Computed values

We ran transition-state theory on optB88-vdW//r2SCAN+rVV10 on the reaction Ru(tmm)(CO)3 → C7H5O3Ru* + H* (by C-H scission, on the surface's metal atoms; Ru(tmm)(CO)3 = tricarbonyl(trimethylenemethane)ruthenium) on c(2×2)-Cl phase on Cu(100), half a monolayer in the fourfold hollow sites (surface cell area 1.01 nm², p = 10 Pa) (remark: r2SCAN+rVV10 missed its lab check on sticking probabilities; a higher saddle may lie on the way; with estimated vibrations) and found that its log10 k_fwd (k_fwd in s⁻¹, adsorbed reactant) at 250 °C is -11.2. When the reaction Hf(NMe2)4 → C8H23HfN4* + H* (by C-H scission; Hf(NMe2)4 = tetrakis(dimethylamido)hafnium) at a full inhibitor layer of tris(dimethylamino)(methyl)silane (bound by SiMe(NMe2)3 → SiC5H15N2* + C2H6N*; 1.3 per nm²), less one molecule per cell, on bare W(110) (1.48 nm² cell) is calculated with optB88-vdW//r2SCAN+rVV10 (remark: not checked against measurements), the transition-state energy relative to the separated reactants is -1.30 eV, the activation energy E_a referenced to the adsorbed state is 0.40 eV, the E_TS(inhibited) − E_TS(uninhibited), each at its best site is 1.63 eV and the energy change of reaction from isolated reactants to adsorbed products is -2.21 eV. We ran transition-state theory on r2SCAN+rVV10 on the reaction O-H* + Mo(MeCp)(CO)2(NO) → O-Mo(CO)2(NO)* + MeCpH (Mo(MeCp)(CO)2(NO) = dicarbonyl(methylcyclopentadienyl)(nitrosyl)molybdenum) at a full inhibitor layer of acetic acid (bound by AcOH + OH* → C2H3O2* + H2O; 3.4 per nm²), less one molecule per cell, on a-SiO2 with an OH site density of 4.1 sites/nm² (surface cell area 1.45 nm², p = 10 Pa) (remark: not checked against measurements; a higher saddle may lie on the way; an unconfirmed saddle; one patch of a glass that a learned potential made; the slab has a lower form; with estimated vibrations) and found that its log10 of the net rate per site in s⁻¹ at 150 °C, ignoring competing reactions is -12.5, its log10 of the net rate per site in s⁻¹ at 250 °C, ignoring competing reactions is -10.4 and its log10 of the net rate per site in s⁻¹ at 350 °C, ignoring competing reactions is -9.0. When the reaction MoH(C5H5)2* + H2 → MoH2(C5H5)* + CpH on amorphous HfO2 with 6.7 OH per nm², carrying the product of O-H* + MoCp2H2 → O-MoH(C5H5)2* + H2 (1.19 nm² cell, gas at 10 Pa) is calculated with transition-state theory on ωB97M-V//r2SCAN+rVV10 (remark: not checked against measurements; a lower path may exist; one patch of a glass that a learned potential made; the reference surface relaxed to a lower form; with estimated vibrations), the log10 k_fwd (k_fwd in s⁻¹, adsorbed reactant) at 250 °C is -7.8. We ran rev-vdW-DF2//r2SCAN+rVV10 on the reaction C2H5S* → C2H4 + S* + H* at a full inhibitor layer of diethyl sulfide (bound by Et2S → C2H5S* + C2H5*; 2.2 per nm²) on bare TiN(100) (1.78 nm² cell) (remark: r2SCAN+rVV10 missed its lab check on layers' densities and losses) and found that its activation energy barrier is 1.89 eV, its ΔE_r (products adsorbed on the surface) is 1.50 eV, its reaction energy after desorption of the gaseous product is 1.86 eV and its product desorption energy is 0.36 eV. When tricarbonyl(trimethylenemethane)ruthenium adsorbed on a full inhibitor layer of benzenethiol (bound by PhSH → C6H5S* + ½ H2; 1.9 per nm²), less one molecule per cell, on clean ruthenium (0001) surface (slab cell with a surface area of 1.57 nm²) is calculated with rev-vdW-DF2//r2SCAN+rVV10 (remark: not checked against measurements), the adsorption energy for molecular (undissociated) adsorption, negative if favourable is -3.14 eV.